First-principles data

| compound | space group | theory | result |
|---|---|---|---|
| V2Mn2BaO8 | I41/acd | r²SCAN+U | G-modulus 40.3 GPa; Young modulus 105 GPa; Poisson coefficient 0.30; mass density 4.60 g cm⁻³; inverse volume compressibility 84.9 GPa; universal anisotropy index A^U 0.10 |
| ordered LiHg0.2Cd0.8 | P4/mmm | r2SCAN | real part of the dielectric constant at a wavelength of 633 nm -20; imaginary permittivity ε″ at 633 nm 14 |
| ordered Hf0.5Zr0.5Pt3 | P63/mmc | r2SCAN | plasma energy ħω_p 2.10 eV; root mean square (RMS) electron velocity on the Fermi surface 5.30 ×10⁵ m/s; ρλ 64.5 ×10⁻¹⁶ Ω m²; lowest Drude plasma frequency 1.90 eV; maximum Drude plasma frequency 2.44 eV; resistivity × MFP along the best axis 43.6 ×10⁻¹⁶ Ω m² |
| Zn5Cu4Ir | P4/mmm | r2SCAN | G-modulus 52.9 GPa; Young modulus 142 GPa; Poisson coefficient 0.34; mass density 10.1 g cm⁻³; inverse volume compressibility 149 GPa; universal anisotropy index A^U 4.3 |
| Ir2CrTa | P4/mmm | r2SCAN | incompressibility 272 GPa |
| HfRb2TeO6 | Fm-3m | r²SCAN shifted to the HSE06 gap | direct absorption onset at α = 10 μm⁻¹ 5.25 eV; absorption coefficient at 589 nm from direct transitions 0.00 per μm; ideal PCE at 0.5 μm absorber thickness (direct transitions only) 0.0 % |
| PbBaO2 | P21/c | HSE06 | computed VBM–CBM gap 2.88 eV |
| Pd4Y3Ge6 | P21/m | r2SCAN | enthalpy of formation -0.78 eV atom⁻¹ |